Simulation summary

Zn4SeS3 [P-43m], Sn on S's site, an ordered alloy; G0W0 from r2SCAN + r2SCAN relaxation energies (remark: a charge may not be stable; the host's gap may be too narrow; not converged with the cell's size; not checked against measurements); transition level above valence band (-1/-2): 3.07 eV
bare Mo(110) surface, band of the bend of CH bonded to two C and Mo (the 6th highest in wavenumber of 6 such; 2 modes per cell) at the reacting site after the step aniline → NHPh* + H* (aniline dissociates at a bond to H), simulation cell of 1.1 nm²; PBEsol (remark: such values missed their lab check in r2SCAN+rVV10; the product may have lower forms); harmonic wavenumber (intensity-weighted mean): 683 cm-1
amorphous oxide with a metal composition of In:Ga:Zn = 2:1:3, O atom (bonded to 2 In and 1 Zn; 3.99 Å from the defect) at an O vacancy (charge 0; the missing O was bonded to 3 In; nearest metals In at 1.9 Å, In at 2.0 Å, In at 2.6 Å, Ga at 2.7 Å and Ga at 3.2 Å); LAK on r2SCAN geometries (remark: such values missed their lab check; a learned potential made the glass); quadrupole coupling C_Q of ¹⁷O: 4.33 MHz
H in place of one Si atom 3.8 Å below the Co/Si-terminated CoSi2(110) surface; RPBE on rescaled rev-vdW-DF2 geometries (remark: the same calculation in rev-vdW-DF2 missed its lab check on pure metals); substitution energy (H taken from gaseous ½ H2, Si returned to solid Si): 1.99 eV
third intermediate in the aqueous cleavage of the Si-O bond of Si(CH3)(OH)2-OSi(OH)3 (a cluster model of a low-k organosilicate) by HF2⁻ with NH4⁺, 3 further explicit waters, etchant at 1 mol/L, its parts already together, associative path; at this point: adduct; ωB97M-V/SMD//B3LYP-D4; Si-O Wiberg bond order (bond to the leaving group): 0.32; intrinsic atomic orbital charge on the central Si: 1.84 e; intrinsic atomic orbital charge on the leaving O: -0.87 e; Si-F Wiberg bond order (new bond): 0.52
clean h-La2O3(0001) surface, O atom (in C5H7O2; bonded to C, and to 2 La of the surface) of reacted acetylacetone (enol) (split into C5H7O2 (on La) and H (on O)), surface concentration Γ = 0.83 nm⁻²; r2SCAN+rVV10 (remark: other products may be lower); bond length O-C: 1.27 Å; shortest bond length O-La (to the surface): 2.58 Å; longest bond length O-La (to the surface): 3.09 Å; height above the adsorbate-free surface's top heavy atom: 1.4 Å
product complex of the gas-phase abstraction Ru(Me-amd)2(CO)2 + OH → Ru(CH3NC(CH3)NCH2)(Me-amd)(CO)2 + H2O, doublet; Me-amd: N,N'-dimethylacetamidinate; ωB97X-D3(BJ); entropy at 298 K and 1 bar relative to the separated reactants: -141.2 J/(mol K); total Hirshfeld charge on the first reactant's atoms: 0.22 e; net spin population on the first reactant's atoms: 0.97
the aqueous cleavage of the Si-N bond of Si(OH)3-NHSiH3 (a cluster model of silicon nitride) by H3PO4 with H3O⁺, 3 further explicit waters, etchant at 1 mol/L, its parts already together, associative path; LC-ωPBE-D3(BJ)/SMD//B3LYP-D4 (remark: this method missed its lab check; ωB97M-V's Si-N barriers are far below those from measured etch rates); Gibbs energy barrier at 25 °C (largest rise from the reactants or any minimum reached first): 40.2 kJ/mol; log10 of the Eyring rate per bond in s⁻¹ (25 °C, 1 mol/L of preassociated etchant): 5.7
zinc-blende gallium arsenide [No. 216], (B_Ga–H_i) defect complex, charge +1, Cs symmetry, local vibrational mode: the 6th highest of 6, a bend or wag of H across its bonds to As and Ga; r²SCAN (remark: the structure may be metastable in r2SCAN); harmonic wavenumber: 414 cm-1; harmonic wavenumber (D in place of the defect's H): 313 cm-1
near-interface Si-O bond (regular, non-defective) in the SiO2/Ge(001) stack, 1.8 Å into the amorphous SiO2 from interface 1, total charge 0, reaction: Si-O + H2 → Si-H + H-O; r2SCAN + harmonic transition-state theory (remark: one path at one site in one model; may include a change elsewhere in the stack; only H's modes are counted; no tunnelling; not checked against measurements); kinetic isotope effect on the forward rate, hydrogen over deuterium (at 125 °C): 1.4; kinetic isotope effect on the forward rate, hydrogen over deuterium (at 400 °C): 1.7; kinetic isotope effect on the reverse rate, hydrogen over deuterium (at 125 °C): 3.9; kinetic isotope effect on the reverse rate, hydrogen over deuterium (at 400 °C): 2.5
(0001) surface of GaN with an Cl : top-Ga ratio of 3 : 4, reaction Ga* + Cl* + HNMe2(g) → Ga(NMe2)* + HCl(g) at a top Ga atom (originally bonded to 3 N and 2 Cl), cell area 1.05 nm²; rev-vdW-DF2//r2SCAN+rVV10 (remark: not checked against measurements; the polar slab has an unscreened field); reaction energy of the ligand's uptake: 1.23 eV
Ca-Si co-doped wurtzite GaN with 16.7% Ca and 16.7% Si on the cation sites, (0001) film, 0% biaxial strain, one Ga32Ca8Si8N48 SQS; LDA (remark: the same calculation in r2SCAN+rVV10 missed its lab check); optical permittivity perpendicular to c: 5.68; optical permittivity along c: 5.78
2H-MoS2 [P63/mmc], C on S's site, 2H polytype, at the measured lattice, charge -1, C3v symmetry; RPBE; mean distance from C to 3 Mo neighbours (for the defect's C): 2.045 Å
gaseous PbO2, name: lead dioxide; G0W0@ωB97X-D3(BJ)//ωB97X-D3(BJ); binding energy of occupied level 1 (counted from the highest, with levels of like energy grouped): 10.8 eV
exchange reaction InF3(g) + SiCl4(g) → InClF2(g) + SiCl3F(g); transition-state theory with Eckart tunneling on PBE0-D3(BJ)//ωB97X-D3(BJ) (remark: not checked against measurements; part of the path wasn't followed, so the barrier may be higher; overstated, as the saddle lies below the reactants); log10 of the rate constant in cm³ molecule⁻¹ s⁻¹ (100 °C, high-pressure limit): -11.6; log10 of the rate constant in cm³ molecule⁻¹ s⁻¹ (200 °C, high-pressure limit): -12.2; log10 of the rate constant in cm³ molecule⁻¹ s⁻¹ (300 °C, high-pressure limit): -12.6; log10 of the rate constant in cm³ molecule⁻¹ s⁻¹ (400 °C, high-pressure limit): -12.8
Ru-on-Ru(0001) thermal ALD (precursor: Ru(ethylbenzene)(1,3-butadiene), reactant: N2H4), doses: 10 Pa for 2 s then 100 Pa for 10 s, with 5 s purges, PhEt: ethylbenzene; a mean-field microkinetic model on RPBE//rev-vdW-DF2 (worse than guessing on published processes) (remark: this model missed its lab check; the precursor already loosens a ligand as it lands; the model has no sink for the precursor's carbon, so any that stays limits growth; self-limited growth, with solid C favoured); net Ru growth per cycle (300 °C): 0.24 atoms/nm²